Computed values

* Ti3Sn (space group Pm-3m), +2.25% shear strain between [110] and [001]: HSE06 (remark: doubtful) average Fermi velocity 2.227 10⁵ m/s
* AgSc₄AlSe₈ (space group P4̄2m), +1.2% uniaxial strain parallel to [100]: PBEsol theoretical smallest direct gap 1.627 eV
* WCu7 (space group Fm-3m), on the lattice of WRh7: r2SCAN (remark: doubtful) net spin moment 0.34 μB/atom
* Hf4Pt2In5 (space group P2/m): r2SCAN cell volume per atom 21.0 Å³/atom